When MoF6 adsorbed on a full inhibitor layer of (dimethylamino)trimethylsilane (bound by SiMe3(NMe2) + H* → SiC3H9* + C2H7N; 2.8 per nm²) on amorphous SiO2 with 4.1 OH per nm² (1.45 nm² cell, gas at 10 Pa) is calculated with transition-state theory on optB88-vdW//r2SCAN+rVV10 (remark: not checked against measurements; one patch of a glass that a learned potential made; the slab has a lower form; with estimated vibrations), the log₁₀ of the equilibrium fractional surface coverage of the undissociated molecule at 400 °C, reactions excluded is -8.9.